DFT results

We ran GGA-PBE on the (100) surface of LaCu2Si2 (I4/mmm) (8.3 Å film) and found that its work function φ is 3.8 eV. We ran GGA-PBE on C54 TiGe₂(010) (6.4 Å thick film) and found that its work function φ is 4.7 eV. We ran AM05 on a (001)-cut slab of ordered PtGe₀.₅Si₀.₅ (slab thickness of about 7 Å, indexed in the ordered cell, Ge atoms nearest the surface replaced with Sn) and found that its work function φ is 4.5 eV. We ran r2SCAN+D3(BJ)-ATM on a 2D form of CuSnO₂ (P4mm, No. 99) (4 monolayers) (remark: doubtful) and found that its work function φ is 5.4 eV. We ran r²SCAN on W₂C(010) (Pbcn, No. 60) (6.0 Å thick film) and found that its work function φ is 4.4 eV. In the lab, W2C (phase not stated) shows a work function of 3.85 eV (polycrystal, carburised W wire, phase presumed W2C, Richardson constant A = 0.35 A/cm2/K2, thermionic emission). When WTaSi₄(100) (C2/m, No. 12) (12.0 Å thick film) is calculated with GGA-PBE, the work function φ is 4.3 eV. When In₃Ni₂(10-10) (P-3m1, No. 164) (11.3 Å thick film) is calculated with GGA-PBEsol, the work function φ is 4.5 eV. We ran GGA-PBE on orthorhombic PtSi(001) (9.0 Å thick film) and found that its work function φ is 4.8 eV. In the lab, PtSi (Pnma) shows a work function of 5.4 eV (approximate mid-value of reported values).